Calculated properties

DFT (r2SCAN) predicts that a W_Ta center (site 2 of 2) in K2BaTa3O9 (P-3m1) (1 in 6) has a density of electronic states g(E) within roughly 0.4 eV on either side of the Fermi level of 0.162 states/eV per atom. DFT (r2SCAN) predicts that a neutral Rh-on-Ru antisite in RuRh2Co (P4/mmm) (32-atom cell) has a density of electronic states g(E) within roughly 0.4 eV on either side of the Fermi level of 1.013 states/eV per atom, a spin polarisation near the Fermi level of -22.27 % and a maximum site-projected spin moment of 2.191 Bohr magnetons. DFT (PBEsol) gives a Ga_Si center in Sc5SiS4 (I4/m) (1 in 4) a density of electronic states g(E) within roughly 0.4 eV on either side of the Fermi level of 0.396 states/eV per atom. hybrid DFT (HSE06) gives Ge substituting for Sb in Sc2SbO2 (I4/mmm) (1 in 5) a density of electronic states g(E) within roughly 0.4 eV on either side of the Fermi level of 0.138 states/eV per atom. vdW-DF2 predicts that the (10-10) surface of Ca2MgAg3 (P-3m1) (4.3 Å film) (remark: doubtful) has a workfunction of 2.79 eV. rMS-RPBEl gives a Sb_Cr center in C15 NbCr2 (Fd-3m) (1 in 16) a density of electronic states g(E) within roughly 0.4 eV on either side of the Fermi level of 0.955 states/eV per atom. DFT (PBEsol) predicts that a neutral v_Y center in YAsTe (P4/nmm) (48-atom cell) (remark: doubtful: the cells may differ in a second way, such as a distortion that only some of them made, so their differences needn't come from the stated change) has a density of electronic states g(E) within roughly 0.4 eV on either side of the Fermi level of 0.385 states/eV per atom. DFT (r2SCAN) gives an Au_Cu center in Ir4CuAl5 (P4/mmm) (1 in 4) a substitution energy of 0.20 eV. hybrid DFT (HSE06) gives a Cu_Ru center in YRu4P2 (P4_2/mnm) (1 in 16) a density of electronic states g(E) within roughly 0.4 eV on either side of the Fermi level of 0.482 states/eV per atom. PET-OMat-S (machine-learned potential) gives Mg3YLu3Co2 (Pm) a transverse elastic wave velocity in the polycrystal of 1.952 km/s and a θD from elastic constants of 227.5 K. r2SCAN+rVV10 predicts that a neutral Li_i center in K2MgCoH6 (P-3) (30-atom cell) has a density of electronic states g(E) within roughly 0.4 eV on either side of the Fermi level of 0.239 states/eV per atom. DFT (r2SCAN) predicts that the (101) surface of CaCu8As4 (I4/m) (7.1 Å film) has a surface energy γ of 0.84 J/m².